Simulation summary

Q: What does r²SCAN+rVV10 give for the reaction Ge-Se + H2S → Ge-SH + H-Se of one molecule with one Ge-Se bond in amorphous GeSe2 (at one 2.39 Å bond picked as typical, with the attacked Ge bonded to 4 Se, and the leaving Se to 2 Ge at an angle of 80° to the bond, in the product) (remark: a learned potential made the glass)?
A: The Ge···Se separation of the attacked centre and the leaving atom is 3.76 Å, the Ge–S distance (attacked atom to the molecule's S) is 2.23 Å, the distance between the attacking molecule's sulfur and the transferring hydrogen is 4.52 Å and the d(Se_leaving–H_transferred) is 1.48 Å.

Q: What does r²SCAN+rVV10 give for the reaction Ge-Se + HF → Ge-F + H-Se of one molecule with one Ge-Se bond in vitreous GeSe (at one 2.4 Å bond picked for a low product, with the attacked Ge bonded to 4 Se, and the leaving Se to 2 Ge at an angle of 94° to the bond, with the molecule beside it, before it reacts) (remark: a learned potential made the glass)?
A: The Ge···Se separation of the attacked centre and the leaving atom is 2.39 Å, the Ge–F distance (attacked atom to the molecule's F) is 3.41 Å, the distance between the attacking molecule's fluorine and the transferring hydrogen is 0.97 Å and the d(Se_leaving–H_transferred) is 3.30 Å.